First-principles data

Hf<sub>2</sub>SnS<sub>4</sub>Se<sub>2</sub> (space group P3m1, no. 156) by r²SCAN+D3(BJ) → theoretical smallest valence-to-conduction band gap at the same k-point 1.648 eV
GdVO<sub>4</sub> (space group P2/c, no. 13), at the lattice parameters of GdTaO<sub>4</sub> by DFT (PBEsol) → largest local magnetic moment (spin contribution) 6.881 μ_B
Mg6Bi2N (space group Fm-3m) by rev-vdW-DF2 → ΔH<sub>f</sub> -0.35 eV/atom
Ga<sub>2</sub>Al<sub>2</sub>BAs<sub>5</sub> (space group R3m, no. 160), +1.5% biaxial strain parallel to (10-10) by DFT (r2SCAN) → V/N 21.5 Å³/atom